Crystal; Space group; Theory; Remark; E − E(I4/mmm ordering) [meV atom⁻¹]
intermetallic Sc6Cu4AlIn; No. 47; GAM; doubtful: it includes the strain energy of another functional's geometry; -3.217